DFT results

formula; space group; method; result
TiRhPt6; P4/mmm, no. 123; r2SCAN; "electronic density of states N(EF) with SO coupling 1.20 per eV per atom; binding energy per atom relative to free atoms (SOC included) 5.55 eV/atom"
Zr6PtSn2; P-62m, no. 189; r2SCAN; electronic density of states N(EF) with SO coupling 0.79 per eV per atom
Y2Hf3Zn2; R3m; r2SCAN; "electronic density of states N(EF) with SO coupling 0.54 per eV per atom; binding energy per atom relative to free atoms (SOC included) 4.30 eV/atom"
Hf2W2C3; C2/m, no. 12; r2SCAN; "electronic density of states N(EF) with SO coupling 0.34 per eV per atom; binding energy per atom relative to free atoms (SOC included) 7.73 eV/atom"
Mg5Pt10Si16; F-43m, no. 216; r2SCAN; "electronic density of states N(EF) with SO coupling 0.16 per eV per atom; binding energy per atom relative to free atoms (SOC included) 4.94 eV/atom"
LaRh2Bi; R-3m, no. 166; r2SCAN; electronic density of states N(EF) with SO coupling 0.74 per eV per atom
Au8Sn2Si; C2/m, no. 12; r2SCAN; electronic density of states N(EF) with SO coupling 0.34 per eV per atom
CuAuSb4; P21/c, no. 14; r2SCAN; electronic density of states N(EF) with SO coupling 0.40 per eV per atom
InGa2Sn2; P4/mbm, no. 127; r2SCAN; electronic density of states N(EF) with SO coupling 0.49 per eV per atom
Nb6VSn; Cmmm; r2SCAN; electronic density of states N(EF) with SO coupling 0.84 per eV per atom
LaNiPdSbAs; P4/nmm, no. 129; r2SCAN; electronic density of states N(EF) with SO coupling 0.36 per eV per atom
BiIn4Te3; I4/mmm, no. 139; r²SCAN+rVV10; electronic density of states N(EF) with SO coupling 0.36 per eV per atom
Ba2SrIr; Cmcm, no. 63; r²SCAN+rVV10; electronic density of states N(EF) with SO coupling 0.65 per eV per atom
Sr2Zn4In3Sn; P-4m2, no. 115; r2SCAN; electronic density of states N(EF) with SO coupling 0.34 per eV per atom
HfRhPtAl; I-4m2; r2SCAN; "electronic density of states N(EF) with SO coupling 0.15 per eV per atom; binding energy per atom relative to free atoms (SOC included) 6.08 eV/atom"
LaY2Ir9; R-3m; r2SCAN; "electronic density of states N(EF) with SO coupling 0.91 per eV per atom; binding energy per atom relative to free atoms (SOC included) 6.44 eV/atom"
AuInSn; P42/mmc, no. 131; r2SCAN; electronic density of states N(EF) with SO coupling 0.36 per eV per atom
Y5Ru2Te2; Cmce, no. 64; r²SCAN+rVV10; electronic density of states N(EF) with SO coupling 0.41 per eV per atom
YPtAg; P-1; r2SCAN; electronic density of states N(EF) with SO coupling 0.38 per eV per atom
Ni3CoTe8; C2/m, no. 12; r²SCAN+rVV10; electronic density of states N(EF) with SO coupling 0.43 per eV per atom
ZrRhPt6; P4/mmm, no. 123; r2SCAN; "electronic density of states N(EF) with SO coupling 0.93 per eV per atom; binding energy per atom relative to free atoms (SOC included) 5.73 eV/atom"
VRuIrZn; F-43m; r2SCAN; "electronic density of states N(EF) with SO coupling 0.14 per eV per atom; binding energy per atom relative to free atoms (SOC included) 5.10 eV/atom"
Sc2CuAu; P4/mmm, no. 123; r2SCAN; electronic density of states N(EF) with SO coupling 0.65 per eV per atom
Ru2InSn; P4/mmm, no. 123; r2SCAN; electronic density of states N(EF) with SO coupling 0.32 per eV per atom